Formula	Case	Method	Remark	²H quadrupole coupling constant C_Q [MHz]	η (EFG)
amorphous InGaZnO4 of low density (5.53 g/cm³)	H atom (of a hydroxyl; nearest O at 0.988 and 1.79 Å; its O has Ga at 1.88 Å (which has 4 O), In at 2.18 Å (5 O)) at interstitial H (charge +1; as a hydroxyl; nearest metals Ga at 2.3 Å, In at 2.8 Å, In at 2.9 Å, In at 3.2 Å and In at 3.3 Å)	DFT (r2SCAN)	such values missed their lab check, which had only other elements; a learned potential made the glass	0.227	0.10